First-principles data

With HSE06, we obtain for a defect pair of carbon-site phosphorus and silicon-site vanadium in 4H-carborundum (4H polytype, charge 0, spin 1, on the quasi-cubic site of C and the quasi-cubic site of Si, about C3v symmetry, nucleus: Si with 3 C at 1.86 to 1.88 Å and 1 P at 2.15 Å, 3.72 Å from the atom with the most spin, mean of 3 alike) (remark: the isotropic part lacks core polarization) a ²⁹Si principal hyperfine coupling constant (smallest in magnitude) of -8.14 MHz, a ²⁹Si hyperfine parameter A2 (principal values ordered by magnitude) of -8.31 MHz and a ²⁹Si HF tensor principal value Aii (largest in magnitude) of -11.1 MHz.
Calculations on an O atom (of a hydroxyl; neighbours In at 2.15 Å (which has 5 O), In at 2.16 Å (5 O), In at 2.33 Å (6 O); H at 0.968 Å; 0.97 Å from the defect) at interstitial H (charge +1; as a hydroxyl; nearest metals In at 2.7 Å, In at 2.7 Å, In at 2.9 Å, Zn at 3.1 Å and In at 3.1 Å) in non-crystalline In–Ga–Zn oxide with [In]:[Ga]:[Zn] = 10:1:1 with LAK on r²SCAN geometries (remark: such values missed their lab check; a learned potential made the glass) yield an oxygen-17 quadrupolar coupling C_Q of -7.28 MHz and a quadrupolar asymmetry parameter ηQ of 0.60.
Calculations on the V(O) defect in zircon (ZrSiO4) (spin magnetic moments of 1 and 0 μB in charge states +1 and 0, respectively) with HSE06 (remark: one charge is never the lowest (negative U); such barriers missed their lab check, and real ones can be far lower) yield a classical electron capture barrier at charge +1 from the configuration coordinate diagram of 0.93 eV, a Marcus barrier for electron capture in charge state +1 of 0.75 eV, an Eb,p (classical, CC diagram, q = 0 before capture) of 0.55 eV and a nonradiative hole capture barrier in the Marcus approximation, charge state 0 before capture of 0.50 eV.
Calculations on a single O adatom on Ir(110) with r²SCAN+rVV10 (remark: this method missed its lab check on barriers; the program warned about an electronic state; the slab's magnetism may be an artefact) yield a minimum activation energy for surface diffusion by hopping of 0.843 eV and a hopping diffusion barrier E_hop along the next-easiest direction after the easiest of 1.177 eV.
With r²SCAN+rVV10, we obtain for the (0001) face of α-quartz (SiO2), originally adsorbate-free and capped by Si-O-Si bridges, with 2.8 × 10¹⁴ O atoms/cm² each replaced by 2 Cl (periodic surface cell, 1.44 nm² in area) (remark: a rebuilt layer, which a real surface needn't reach) a modification-induced vacuum level shift, measured against the potential deep inside the slab of 0.02 eV.
With r²SCAN ΔSCF on r²SCAN+rVV10 geometries, we obtain for a surface Zr atom (bonded to 6 O, and to N of the adsorbate; 1.1 Å below the adsorbate-free surface's top heavy atom) beside intact adsorbed Zr(NMe2)4 on hydroxylated monoclinic ZrO2(-111), with 4.5 bridging OH per nm² (coverage 0.75 per nm²) (remark: its lab check passed, but had no case like this; its calibration, in a metal, may not carry over; a bond of the surface opens; less sure for a transition metal in a compound) a Zr 3d5/2 binding energy (referenced to the vacuum level of the adsorbate-free surface, calibrated to one measured line) of 186.34 eV.
Calculations on a nearest-neighbor Al(In)–Si(In) pair in bixbyite indium sesquioxide [Ia-3, #206] (minimum-energy configuration at every charge state) with r2SCAN (remark: not checked against measurements) yield a lowest of the three principal elastic dipole components, charge +1, Fermi level pinned to the VBM (positive = lattice dilation) of -24.8 eV, an intermediate principal value of the elastic dipole tensor (positive = expansive) for charge state +1, Fermi level at the VBM of -21.6 eV and a P_max(q = +1, EF = E_VBM), largest eigenvalue of the elastic dipole tensor (positive = expansion) of -11.3 eV.
With r2SCAN, we obtain for an unsupported 2.34-nm-thick nanosheet with (110) faces, made of purple gold [Fm-3m, #225] (thickness of 11 atomic planes) (remark: this method missed its lab check on elements' work functions) a work function of 4.63 eV.
With r2SCAN, we obtain for a Zn atom (bonded to 4 O; 3.59 Å from the defect) at interstitial H (charge -1; as H on metal; nearest metals Ga at 1.6 Å, In at 1.9 Å, Zn at 2.7 Å, Zn at 3.0 Å and Ga at 3.2 Å) in non-crystalline In–Ga–Zn oxide with [In]:[Ga]:[Zn] = 2:1:3 (remark: not checked against measurements; a learned potential made the glass; usually not the lowest form at this charge; without the cell's charged background, about 0.2 eV higher per unit of positive charge; with the core hole its sign may differ) an initial-state Zn 1s core-level binding energy shift relative to the Zn average in the defect-free film of -0.41 eV and a ΔEB(Zn 1s, initial state) with respect to the same site in the defect-free cell of -0.40 eV.
Calculations on Gd on Ga's site in Ga3AlP4 [P-43m] (an ordered alloy) with HSE06 yield a nearest-neighbour Gd–P distance, charge state 0 of 2.64 Å and an off-center distance of the Gd dopant, charge state 0 of 0.05 Å.
Calculations on an O atom (bonded to 2 Ga and 2 Zn; 3.73 Å from the defect) at interstitial H (charge +1; as a hydroxyl; nearest metals Ga at 2.4 Å, Zn at 2.6 Å, Zn at 2.6 Å, Ga at 2.6 Å and Zn at 2.7 Å) in a-GaZnO (Ga:Zn = 1:1) with r2SCAN (remark: not checked against measurements; a learned potential made the glass; without the cell's charged background, about 0.2 eV higher per unit of positive charge; with the core hole its sign may differ) yield an initial-state O 1s core-level binding energy shift relative to the O average in the defect-free film of 0.65 eV and a ΔEB(O 1s, initial state) with respect to the same site in the defect-free cell of 0.10 eV.
With RPBE//rev-vdW-DF2, we obtain for the reaction Ni(CH2CHCH2)2(g) + 2 SiH3N(CH3)2(g) → NiSi2(s) + CH3CHCH2(g) + 2 HN(CH3)2(g) + CH2CCH2(g) + 2 H2(g) (remark: this method missed its lab check, putting depositions too far uphill) a ZPE-uncorrected reaction energy (electronic energies only) of -0.71 eV, a ΔrG at 200 °C, pi = 1 bar for every gas of -2.57 eV, a ΔrG at 300 °C, pi = 1 bar for every gas of -2.96 eV and a ΔrG at 400 °C, pi = 1 bar for every gas of -3.34 eV.
Calculations on oxygen vacancy near the Si2N2O/Si(001) interface (2-coordinated site (all Si) in amorphous Si2N2O, 0.3 Å away from interface 1) with TASK (remark: one site in one model; one charge is only metastable; includes a wider rearrangement of the stack; not converged with the cell's size; the same calculation in HSE06 missed its lab check) yield a (+2/0) charge transition level above the Si VBM of -0.11 eV.
With HSE06, we obtain for the Au(Si) defect in hafnium orthosilicate [I41/amd, #141] a no-phonon line energy for hole trapping by the defect in charge state -2 of 3.72 eV, a Franck-Condon shift dFC for capture of a hole by a center of charge -2 of 1.11 eV, a mean energy of the phonons coupled to hole capture by a centre of charge -2 of 63 meV, a classical barrier height Eb for nonradiative h⁺ capture at q = -2 of 1.52 eV, a luminescence band maximum for radiative capture of a hole by the defect with charge -2 of 2.60 eV and a photoluminescence linewidth at 300 K for recombination of a valence-band hole with the defect in charge state -2 of 0.68 eV.
With PW6B95-D3(BJ)//ωB97X-D3(BJ), we obtain for the protonolysis reaction TaI5(g) + PH3(g) → Ta(PH2)I4(g) + HI(g) (remark: the same calculation in ωB97M-V missed its lab check on transition metals' reaction enthalpies) an enthalpy change of the reaction at 298 K of 67.7 kJ mol⁻¹.
Calculations on a Cl atom (bonded to 3 Y of the surface) of reacted SiMe3Cl (split into C3H9Si (on O and Y) and Cl (on Y)) on (111)-oriented bixbyite Y2O3 with a bare surface (adsorption density 0.52 nm⁻²) with HSE06 ΔSCF on r²SCAN+rVV10 geometries (remark: not checked against measurements; other products may be lower) yield a Cl 2p3/2 XPS chemical shift from Cl bound to Si in gas-phase chlorotrimethylsilane (TMSCl) of -2.11 eV.
Calculations on the elementary step CH4* → CH3* + H* on RhAl(110) (Al/Rh termination) precovered with 7.9 CH3 nm⁻² (slab area 1.01 × 10⁻¹⁴ cm² per cell) with harmonic transition-state theory on r²SCAN+rVV10//rev-vdW-DF2 (remark: the same calculation in rev-vdW-DF2 missed its lab check on clean surfaces' barriers) yield a log10 of the forward rate constant in s⁻¹ at 200 °C of -7.9, a log10 of the forward rate constant in s⁻¹ at 300 °C of -4.9, a log10 of the forward rate constant in s⁻¹ at 400 °C of -2.7, a log10 of the reverse rate constant in s⁻¹ at 300 °C, per site at unit coverages of 6.7 and a log10 of the unblocked reaction probability per gas-surface encounter at 300 °C (no blocking by the layer) of -16.3.
Calculations on the third intermediate in the aqueous oxidation of the Ga-As bond of Ga(OH)2(H2O)-AsH2 (a cluster model of GaAs) by HO2⁻ (3 further explicit waters, etchant at 1 mol/L, multistep oxidation; at this point: with the bond whole and a new group other than water on the metal after the oxidant has split) with B3LYP-D4/C-PCM yield a length of the Ga–As bond to the leaving group of 2.526 Å.
Calculations on Ru on Ti's site in tetragonal SrTiO3 [I4/mcm] (charge -1, spin 1/2, about C4h symmetry, nucleus: O with 2 Ti at 1.93 to 1.99 Å and 2 Sr at 2.67 to 2.68 Å, 4.47 Å from the atom with the most spin, mean of 4 alike) with r²SCAN on HSE06 geometries (remark: some of the distortion may be the host's own; in a test radical the isotropic part was over 25% off the all-electron value) yield an isotropic hyperfine interaction with the oxygen-17 nucleus of -0.79 MHz and an axial component of the ¹⁷O hyperfine tensor, (A∥ − A_iso)/2 of -0.72 MHz.
Calculations on the band of the scissor of NH2 bonded to Al and Hf (one mode per cell) at the reacting site after the step N-H* + Hf(NMe2)4 → N-Hf(NMe2)3* + HNMe2 on AlN(10-10) surface with each top-layer Al capped by one NH2 and each top-layer N by one H (computational cell 0.9 nm² in area) with r²SCAN+rVV10 (remark: not checked against measurements; noisy force constants; the product may have lower forms) yield an integrated IR absorption intensity per cell, polarised along the surface normal of 1.9 km/mol.
Calculations on the reaction O-H* + (O)2SiH(NMe2)* → (O)3SiH* + HNMe2 (later ligand exchange; following O-H* + SiH(NMe2)3 → O-SiH(NMe2)2* + HNMe2 and then O-H* + O-SiH(NMe2)2* → (O)2SiH(NMe2)* + HNMe2; the grafted Si is bonded to two O of the surface) on hydroxylated α-phase Al2O3(0001) at 15.3 bridging OH per nm² (simulation box cross-sectional area: 1.37 nm2) with r²SCAN+rVV10 (remark: charges from the smooth valence density) yield a Bader charge QB (reacting O, TS) of -1.58 e, a Bader charge QB (reacting H, TS) of 0.57 e, a Bader charge QB (reacting Si, TS) of 3.05 e and a Bader charge QB (reacting N, TS) of -1.43 e.
Calculations on Al(N(CH3)2)2* + RuF5* → Al(N(CH3)2)2F* + RuF4* on the Al/Ru-terminated RuAl(110) surface with rev-vdW-DF2 (remark: this method missed its lab check; a lower path, on which other bonds change too, may exist) yield an ETS − EIS, with the reactants adsorbed separately as the initial state of 0.42 eV.
With r2SCAN, we obtain for a Zn atom (bonded to 5 O; to 4 O without the defect; 3.82 Å from the defect) at an O vacancy (charge +2; the missing O was bonded to 1 In and 2 Zn; nearest metals Zn at 2.0 Å, Zn at 2.4 Å, In at 2.7 Å, Ga at 3.1 Å and Ga at 3.5 Å) in non-crystalline In–Ga–Zn oxide with [In]:[Ga]:[Zn] = 1:1:2 (remark: such values missed their lab check; a learned potential made the glass) a nuclear quadrupole coupling constant C_Q of ⁶⁷Zn of 24.4 MHz and a quadrupolar asymmetry parameter ηQ of 0.17.
Calculations on an O atom (bonded to 1 In and 3 Zn; 3.64 Å from the defect) at an O vacancy (charge +2; the missing O was bonded to 4 Zn; nearest metals Zn at 2.1 Å, Zn at 2.4 Å, Zn at 2.5 Å, Zn at 3.1 Å and Zn at 3.2 Å) in a-InZnO (In:Zn = 1:5) with HSE06 on r²SCAN geometries (remark: such values missed their lab check; a learned potential made the glass; includes a lasting rearrangement of the glass) yield an oxygen-17 quadrupolar coupling C_Q of -2.64 MHz.
Calculations on pristine hexagonal-phase La2O3(0001) slab after HF adsorption at 0.8 per nm² (periodic surface cell, 1.20 nm² in area) with r²SCAN+rVV10 (remark: a rebuilt layer, which a real surface needn't reach) yield an initial-state mean Bader charge of the surface oxygen atoms that go on to bond 1 added H of -1.38 e and an average Bader charge on surface O atoms with 1 added H, after surface modification of -1.29 e.
With RPBE//rev-vdW-DF2, we obtain for the reaction Al(hfac)I2* → AlI2* + hfac* on Al/Cu-terminated θ-CuAl2(101) (hfac: hexafluoroacetylacetonate) (remark: DFT didn't follow the whole path; the reactant is unbound in this method, so this means little) an activation energy (Ea) relative to the adsorbed reactant state of 0.58 eV.
Calculations on the reaction H(surface) + 1/2 F2(g) → F(surface) + 1/2 H2(g) on diamond(100)-(2×1), with one H on each dimer atom, after replacing 4.0 H per nm² by F (periodic surface cell, 1.01 nm² in area) with RPBE//r²SCAN+rVV10 (remark: r2SCAN+rVV10 missed its lab check on metals) yield an integral reaction energy at this coverage, averaged from zero coverage of -1.85 eV.
Calculations on an ordered monolayer of the thiol C18H38S (R-SH → RS* + H*, R = octadecyl, H* on a surface anion) on pristine (100) face of MgO (coverage 3.25 molecules nm⁻², 2 per surface cell) with BEEF-vdW on rev-vdW-DF2 geometries (remark: this kind of calculation missed its lab check; such changes were mostly too negative; protons moved, so the layer isn't quite the equation's product) yield a work function shift relative to the uncoated surface, from the vacuum potential step in the absence of band bending of 0.63 eV.
Calculations on a nearest-neighbor Ga(Ge)–Si(Ge) pair in rutile germanium oxide [P42/mnm, #136] (charge +1, spin 1, about Cs symmetry, nucleus: Ge with 6 O at 1.82 to 1.98 Å, 1.98 Å from the atom with the most spin) with r²SCAN on HSE06 geometries yield a ⁷³Ge NQCC (eQV_zz/h) of 17.5 MHz and an atomic spin population (Voronoi partitioning) of -0.009 electrons.
Calculations on the reaction OH* → H* + O* on C54-TiSi2(131) with non-spin-polarized r²SCAN+rVV10//rev-vdW-DF2 in VASP (remark: the same calculation in rev-vdW-DF2 missed its lab check; these minima needn't be the lowest) yield a forward energy barrier measured from the nearest reactant-side minimum along the reaction path of 0.691 eV and an Ea,rev from the local minimum directly following the TS of 1.265 eV.
With CCSD(T)//ωB97X-D3(BJ), we obtain for the homogeneous gas reaction in which Ta(CH3)2Cl3 and Al(CH3)3 swap ligands to yield Ta(CH3)3Cl2 and Al(CH3)2Cl (remark: not checked against measurements) an enthalpy change of the reaction at 298 K of -19.7 kJ mol⁻¹.
With LAK on r²SCAN geometries, we obtain for an O atom (bonded to 2 In and 1 Ga; 2.61 Å from the defect) at an O vacancy (charge +2; the missing O was bonded to 2 Ga and 1 Zn; nearest metals Ga at 2.0 Å, Zn at 2.2 Å, Ga at 2.2 Å, Ga at 2.9 Å and Ga at 2.9 Å) in non-crystalline In–Ga–Zn oxide with [In]:[Ga]:[Zn] = 1:3:2 (remark: such values missed their lab check; a learned potential made the glass) an oxygen-17 quadrupolar coupling C_Q of 4.64 MHz.